## V_O near the a-SiO2/a-InGaZnO4 interface, model 2, 1.8 Å into the amorphous SiO2 from interface 1, total charge +1, reaction: among the atoms of Si-H-Si, a step that breaks In-O, In-O, Zn-O, O-Si and Si-H and forms In-O, In-O, Si-Si and O-H
HSE06 + transition-state theory with a kT/h prefactor results
remark: one path at one site in one model; a more direct path may be much lower; more than one step, with one saddle converged; not checked against measurements
log10 of the zero-point-corrected forward rate per second (at 125 °C): -30.2
log10 of the zero-point-corrected forward rate per second (at 400 °C): -12.3

## a Si dangling bond (backed by three O) near the interface of SiO2 on Si(001) (model 4), 3.3 Å into the amorphous SiO2 from interface 1, total charge 0, reaction: Si• + H2 → Si-H + H
LC-ωPBE + transition-state theory with a kT/h prefactor results
remark: one path at one site in one model; the same calculation in HSE06 missed its lab check
log10 of the zero-point-corrected forward rate per second (at 125 °C): 7.2
log10 of the zero-point-corrected forward rate per second (at 400 °C): 9.7

## near-interfacial V_O in an amorphous HfO2/Al2O3 bilayer, both layers amorphous, 0.9 Å into the amorphous HfO2 from interface 1, total charge +1, reaction: H in the O vacancy → the vacancy + H on a nearby anion
HISS + transition-state theory with a kT/h prefactor results
remark: one path at one site in one model; an end point may not be fully relaxed; not checked against measurements
log10 of the zero-point-corrected forward rate per second (at 125 °C): -21.3
log10 of the zero-point-corrected forward rate per second (at 400 °C): -7.1
log10 of the zero-point-corrected reverse rate per second (at 125 °C): 7.8
log10 of the zero-point-corrected reverse rate per second (at 400 °C): 10.1

## SiO2 on Si0.75Ge0.25(001) pseudomorphic to Si, Si dangling bond (backed by two Si and one Ge, a model of the Pb1 centre) near the interface, 1.0 Å into the Si0.75Ge0.25 from interface 1, total charge 0, reaction: Si-H + HF → Si-F + H2
r²SCAN+rVV10 + transition-state theory with a kT/h prefactor results
remark: one path at one site in one model; the reactants have a lower arrangement; not checked against measurements
log10 of the zero-point-corrected forward rate per second (at 125 °C): -4.9
log10 of the zero-point-corrected forward rate per second (at 400 °C): 2.6

## interface-adjacent O vacancy in the Al2O3/In0.5Ga0.5As(001) heterostructure with a cation-terminated In0.5Ga0.5As surface, 0.1 Å into the In0.5Ga0.5As from interface 1, the upper cation-terminated (001) face of In0.5Ga0.5As against Al2O3, total charge +1, reaction: H in the O vacancy → the vacancy + H on a nearby anion
HSE06 + transition-state theory with a kT/h prefactor results
remark: one path at one site in one model; not checked against measurements
log10 of the zero-point-corrected forward rate per second (at 125 °C): -5.1
log10 of the zero-point-corrected forward rate per second (at 400 °C): 2.5
log10 of the zero-point-corrected reverse rate per second (at 125 °C): -6.1
log10 of the zero-point-corrected reverse rate per second (at 400 °C): 1.9

## threefold-coordinated C atom with one dangling bond and three Si neighbours, near the interface between SiO2 and the polar (0001) and (000-1) faces of 4H-SiC (model no. 3), 0.8 Å into the 4H-SiC from interface 2, the C face, (000-1), of 4H-SiC against SiO2, total charge 0, reaction: C-H → bare C + H in a nearby bond
r²SCAN + transition-state theory with a kT/h prefactor results
remark: one path at one site in one model; the bonds that change differ from those named; the same calculation in HSE06 missed its lab check
log10 of the zero-point-corrected forward rate per second (at 125 °C): -30.6
log10 of the zero-point-corrected forward rate per second (at 400 °C): -12.6
log10 of the zero-point-corrected reverse rate per second (at 125 °C): 10.2
log10 of the zero-point-corrected reverse rate per second (at 400 °C): 11.6

## an N dangling bond (backed by two Si) near the interface of Si3N4 on the polar faces of GaN, 1.8 Å into the amorphous Si3N4 from interface 2, the N face, (000-1), of GaN against Si3N4, total charge 0, reaction: N-H → bare N + H on a nearby anion
RPBE + transition-state theory with a kT/h prefactor results
remark: one path at one site in one model; not checked against measurements
log10 of the zero-point-corrected forward rate per second (at 125 °C): 2.1
log10 of the zero-point-corrected forward rate per second (at 400 °C): 6.8
log10 of the zero-point-corrected reverse rate per second (at 125 °C): 3.6
log10 of the zero-point-corrected reverse rate per second (at 400 °C): 7.7

## non-defect O atom near the interface of a-InGaZn4O7 with an a-HfO2 overlayer, 4.0 Å into the amorphous InGaZn4O7 from interface 2, total charge +1, reaction: O-H → H on another O, sought towards the channel's middle
HISS + transition-state theory with a kT/h prefactor results
remark: one path at one site in one model; not checked against measurements
log10 of the zero-point-corrected forward rate per second (at 125 °C): 10.1
log10 of the zero-point-corrected forward rate per second (at 400 °C): 11.5